Computed values

SevenNet-0 (machine-learned potential) gives CoPdGeSi [Pmn2_1, orthorhombic] (remark: doubtful: it relaxed to a cell whose proportions differ from the given one's by over 8%; without LO-TO splitting) a highest zone-center phonon frequency of 374 cm⁻¹.
Stillinger-Weber (force field) predicts that a sheet of WMoSe4 (+2% biaxial strain in its plane) (remark: without LO-TO splitting) has a highest zone-center phonon frequency of 392 cm⁻¹.
rVV10 gives GeBi2Sb2S7 [P3m1, trigonal] (remark: without LO-TO splitting) a highest zone-center phonon frequency of 263 cm⁻¹.
WC gives rutile RuO2 (at 6 GPa) (remark: without LO-TO splitting) a highest zone-center phonon frequency of 756 cm⁻¹. Experimentally, RuO2 (rutile, P42/mnm) at ambient pressure has a highest zone-centre phonon of 716 cm⁻¹ (single crystal, B2g, highest of Raman-active modes only, Raman scattering).